First-principles data

Task: estimate the rev-vdW-DF2 result for dinitrogen monoxide in Pnma, orthorhombic.
Answer: volume per atom 15.3 Å³ per atom

Task: estimate the DFT (r2SCAN) result for YPt$_{7}$ intermetallic in Fm$\bar{3}$m, cubic.
Answer: volume per atom 16.2 Å³ per atom